First-principles data

* amorphous In-Ga-Zn-O (In:Ga:Zn = 2:3:1), In atom (bonded to 6 O at 2.08 to 2.47 Å), pristine, quenched model 8: r2SCAN with semicore states (remark: such values missed their lab check, which had only other elements; a learned potential made the glass) ¹¹⁵In quadrupole coupling C_Q (eQV_zz/h) -276 MHz
* amorphous In-Zn oxide (In:Zn = 5:1), In atom (bonded to 6 O at 2.05 to 2.34 Å), defect-free, quenched sample 5: r2SCAN with semicore states (remark: such values missed their lab check, which had only other elements; a learned potential made the glass) ¹¹⁵In quadrupole coupling C_Q (eQV_zz/h) 279 MHz
* amorphous In-Ga-Zn-O (In:Ga:Zn = 10:1:1), In atom (bonded to 6 O; 3.72 Å from the defect) at an O vacancy with one H 2.6 Å away (charge -1; as H on metal; the missing O was bonded to 3 In; the metals nearest to the vacant site are In at 1.9 Å, In at 2.2 Å, In at 2.3 Å, In at 2.9 Å and Zn at 3.2 Å): HSE06 on r2SCAN geometries (remark: such values missed their lab check, which had only other elements; a learned potential made the glass; it may ionize in a larger cell; metals trap two of the electrons, and in HSE06 such forms are almost never as stable as charge +1) ¹¹⁵In quadrupole coupling C_Q (eQV_zz/h) 255 MHz
* amorphous InGaO_x (In/Ga = 1/1), In atom (bonded to 5 O; 3.28 Å from the defect) at an O vacancy (charge 0; the missing O was bonded to 3 In and 1 Ga; nearest metals Ga at 1.6 Å, In at 2.1 Å, In at 2.3 Å, In at 2.6 Å and In at 3.2 Å): LAK on r2SCAN geometries (remark: such values missed their lab check, which had only other elements; a learned potential made the glass) ¹¹⁵In quadrupole coupling C_Q (eQV_zz/h) 290 MHz
* amorphous In-Ga oxide (In:Ga = 3:1), In atom (bonded to 6 O; 3.62 Å from the defect) at interstitial H (charge +1; as a hydroxyl; nearest metals In at 2.5 Å, In at 2.7 Å, In at 2.9 Å, In at 3.0 Å and In at 3.1 Å): LAK on r2SCAN geometries (remark: such values missed their lab check, which had only other elements; a learned potential made the glass) ¹¹⁵In quadrupole coupling C_Q (eQV_zz/h) 156 MHz
* amorphous InGaZnO4 of low density (5.53 g/cm³), In atom (with a share of the trapped electrons; neighbours O at 2.14, 2.21, 2.22 and 2.36 Å; H at 1.96 Å; nearest metal Zn at 2.80 Å; 1.93 Å from the defect) at an O vacancy with one H 2.2 Å away (charge -1; as H on metal; the missing O was bonded to 2 In and 1 Ga; the metals nearest to the vacant site are In at 1.4 Å, In at 1.9 Å, Ga at 2.9 Å, Zn at 3.0 Å and Ga at 3.1 Å): LAK on r2SCAN geometries (remark: such values missed their lab check, which had only other elements; a learned potential made the glass; it may ionize in a larger cell; metals trap two of the electrons, and in HSE06 such forms are almost never as stable as charge +1) ¹¹⁵In quadrupole coupling C_Q (eQV_zz/h) 146 MHz, asymmetry ηQ of the quadrupole coupling tensor 0.41
* amorphous In-Zn oxide (In:Zn = 1:1), In atom (bonded to 6 O; 3.49 Å from the defect) at an O vacancy (charge +2; the missing O was bonded to 2 In and 2 Zn; nearest metals In at 2.1 Å, In at 2.2 Å, Zn at 2.4 Å, Zn at 2.7 Å and Zn at 3.3 Å): r²SCAN (remark: such values missed their lab check, which had only other elements; a learned potential made the glass) ¹¹⁵In quadrupole coupling C_Q (eQV_zz/h) -150 MHz, asymmetry ηQ of the quadrupole coupling tensor 0.31
* amorphous In-Ga-Zn-O (In:Ga:Zn = 3:1:1), In atom (bonded to 5 O at 2.06 to 2.26 Å), pristine, quenched model 5: r2SCAN with semicore states (remark: such values missed their lab check, which had only other elements; a learned potential made the glass; the sign means little, as η is near 1) ¹¹⁵In quadrupole coupling C_Q (eQV_zz/h) 185 MHz
* amorphous In2O3, In atom (bonded to 5 O; 3.97 Å from the defect) at an O vacancy (charge 0; the missing O was bonded to 4 In; nearest metals In at 1.8 Å, In at 1.9 Å, In at 2.2 Å, In at 2.9 Å and In at 3.5 Å): LAK on r2SCAN geometries (remark: such values missed their lab check, which had only other elements; a learned potential made the glass; it may ionize in a larger cell; the sign means little, as η is near 1) ¹¹⁵In quadrupole coupling C_Q (eQV_zz/h) 112 MHz
* amorphous In-Ga oxide (In:Ga = 2:1), In atom (bonded to 5 O at 2.10 to 2.17 Å), defect-free, quenched sample 7: LAK on r2SCAN geometries (remark: such values missed their lab check, which had only other elements; a learned potential made the glass) ¹¹⁵In quadrupole coupling C_Q (eQV_zz/h) 219 MHz
* amorphous In-Ga-Zn-O (In:Ga:Zn = 3:2:1), In atom (bonded to 5 O; 3.17 Å from the defect) at an O vacancy holding two H (charge 0; as two H on metals; the missing O was bonded to 1 In, 1 Ga and 1 Zn; nearest metals Ga at 1.8 Å, Zn at 1.9 Å, In at 2.2 Å, Ga at 3.2 Å and Ga at 3.5 Å): r²SCAN (remark: such values missed their lab check, which had only other elements; a learned potential made the glass) ¹¹⁵In quadrupole coupling C_Q (eQV_zz/h) -245 MHz, asymmetry ηQ of the quadrupole coupling tensor 0.75
* amorphous InGaO_x (In/Ga = 1/2), In atom (bonded to 6 O; to 5 O without the defect; 3.38 Å from the defect) at interstitial H (charge +1; as a hydroxyl; nearest metals Ga at 2.4 Å, In at 2.6 Å, Ga at 3.1 Å, Ga at 3.2 Å and In at 3.2 Å): HSE06 on r2SCAN geometries (remark: such values missed their lab check, which had only other elements; a learned potential made the glass; includes a lasting rearrangement of the glass) ¹¹⁵In quadrupole coupling C_Q (eQV_zz/h) -168 MHz
* amorphous InZnO_x (In/Zn = 2/1), In atom (bonded to 6 O; 3.50 Å from the defect) at an O vacancy (charge +2; the missing O was bonded to 3 In; nearest metals In at 2.4 Å, In at 2.5 Å, Zn at 2.8 Å, In at 3.2 Å and In at 3.4 Å): HSE06 on r2SCAN geometries (remark: such values missed their lab check, which had only other elements; a learned potential made the glass) ¹¹⁵In quadrupole coupling C_Q (eQV_zz/h) -298 MHz
* amorphous In-Ga-Zn-O (In:Ga:Zn = 2:1:3), In atom (bonded to 5 O; to 6 O without the defect; 2.36 Å from the defect) at an O vacancy (charge 0; the missing O was bonded to 2 In and 2 Zn; nearest metals In at 1.3 Å, Zn at 2.1 Å, In at 2.4 Å, Zn at 3.1 Å and Zn at 3.1 Å): LAK on r2SCAN geometries (remark: such values missed their lab check, which had only other elements; a learned potential made the glass) ¹¹⁵In quadrupole coupling C_Q (eQV_zz/h) 147 MHz
* amorphous In-Ga-Zn-O (In:Ga:Zn = 2:1:1), In atom (with a share of the trapped electrons; neighbours O at 2.19, 2.22, 2.23 and 2.27 Å; H at 2.06 Å; nearest metal In at 2.79 Å; 1.83 Å from the defect) at an O vacancy holding one H (charge -1; as H on metal; the missing O was bonded to 3 In and 1 Zn; nearest metals In at 1.8 Å, In at 2.1 Å, Zn at 2.2 Å, In at 2.3 Å and Ga at 3.2 Å): LAK on r2SCAN geometries (remark: such values missed their lab check, which had only other elements; a learned potential made the glass; it may ionize in a larger cell; metals trap two of the electrons, and in HSE06 such forms are almost never as stable as charge +1) ¹¹⁵In quadrupole coupling C_Q (eQV_zz/h) -284 MHz, asymmetry ηQ of the quadrupole coupling tensor 0.40
* amorphous In-Ga-Zn oxide (In:Ga:Zn = 1:4:1), In atom (bonded to 5 O; to 6 O without the defect; 3.79 Å from the defect) at an O vacancy (charge +2; the missing O was bonded to 2 Ga and 2 Zn; nearest metals Ga at 2.0 Å, Zn at 2.4 Å, Ga at 2.8 Å, Zn at 2.9 Å and Zn at 3.3 Å): HSE06 on r2SCAN geometries (remark: such values missed their lab check, which had only other elements; a learned potential made the glass; the sign means little, as η is near 1) ¹¹⁵In quadrupole coupling C_Q (eQV_zz/h) 186 MHz
* amorphous InGaO_x (In/Ga = 1/5), In atom (with a share of the trapped electrons; neighbours O at 2.10, 2.16 and 2.24 Å; nearest metal Ga at 2.64 Å; 1.35 Å from the defect) at an O vacancy (charge 0; the missing O was bonded to 1 In and 2 Ga; nearest metals In at 1.4 Å, Ga at 1.5 Å, Ga at 2.5 Å, In at 3.4 Å and Ga at 3.6 Å): r²SCAN (remark: such values missed their lab check, which had only other elements; a learned potential made the glass) ¹¹⁵In quadrupole coupling C_Q (eQV_zz/h) 313 MHz, asymmetry ηQ of the quadrupole coupling tensor 0.79
* amorphous In-Ga-Zn oxide (In:Ga:Zn = 5:1:3), In atom (bonded to 6 O; to 5 O without the defect; 3.72 Å from the defect) at an O vacancy (charge +2; the missing O was bonded to 2 In and 2 Zn; nearest metals Zn at 2.4 Å, In at 2.6 Å, Zn at 2.6 Å, In at 2.7 Å and In at 3.3 Å): r²SCAN (remark: such values missed their lab check, which had only other elements; a learned potential made the glass; includes a lasting rearrangement of the glass; the sign means little, as η is near 1) ¹¹⁵In quadrupole coupling C_Q (eQV_zz/h) 367 MHz, asymmetry ηQ of the quadrupole coupling tensor 0.99
* amorphous In-Ga-Zn-O (In:Ga:Zn = 1:1:4), In atom (with a share of the trapped electrons; neighbours O at 2.04, 2.10 and 2.16 Å; nearest metal In at 2.77 Å; 2.69 Å from the defect) at interstitial H (charge -1; as a hydroxyl; nearest metals Zn at 2.5 Å, Zn at 2.5 Å, In at 2.7 Å, Zn at 2.7 Å and Zn at 2.8 Å): r²SCAN (remark: such values missed their lab check, which had only other elements; a learned potential made the glass; metals trap two of the electrons, and in HSE06 such forms are almost never as stable as charge +1; includes a lasting rearrangement of the glass) ¹¹⁵In quadrupole coupling C_Q (eQV_zz/h) -290 MHz, asymmetry ηQ of the quadrupole coupling tensor 0.79
* amorphous In-Ga-Zn-O (In:Ga:Zn = 5:1:6), In atom (bonded to 4 O; to 5 O without the defect; 2.33 Å from the defect) at an O vacancy with one H 3.2 Å away (charge -1; as H on metal; the missing O was bonded to 1 In, 1 Ga and 1 Zn; the metals nearest to the vacant site are In at 1.7 Å, In at 2.0 Å, In at 2.3 Å, Zn at 2.3 Å and Zn at 3.7 Å): LAK on r2SCAN geometries (remark: such values missed their lab check, which had only other elements; a learned potential made the glass; the structure isn't a minimum in HSE06; metals trap two of the electrons, and in HSE06 such forms are almost never as stable as charge +1) ¹¹⁵In quadrupole coupling C_Q (eQV_zz/h) 216 MHz
* amorphous In-Ga-Zn-O (In:Ga:Zn = 1:1:2), In atom (neighbours O at 2.07, 2.11, 2.19 and 2.26 Å; H at 1.80 and 2.44 Å; nearest metal Zn at 3.07 Å; 1.8 Å from the defect) at an O vacancy holding two H (charge 0; as two H on metals; the missing O was bonded to 1 In, 1 Ga and 2 Zn; nearest metals In at 2.1 Å, Zn at 2.1 Å, Zn at 2.1 Å, Ga at 2.5 Å and Zn at 3.4 Å): LAK on r2SCAN geometries (remark: such values missed their lab check, which had only other elements; a learned potential made the glass) ¹¹⁵In quadrupole coupling C_Q (eQV_zz/h) -243 MHz, asymmetry ηQ of the quadrupole coupling tensor 0.25